Simulation summary

1. Cs2Sn3Cl8 (space group C2/m): r2SCAN+rVV10 ΔE_hull 85 meV atom⁻¹, crystal binding energy relative to isolated atoms 3.26 eV atom⁻¹, D_calc 3.37 g/cm^3, heat of formation with spin-orbit effects included -1.522 eV atom⁻¹
2. Tl2InPaS4 (space group P2/m): r2SCAN+rVV10 ΔE_hull 81 meV atom⁻¹, crystal binding energy relative to isolated atoms 4.32 eV atom⁻¹, D_calc 6.66 g/cm^3, heat of formation with spin-orbit effects included -0.972 eV atom⁻¹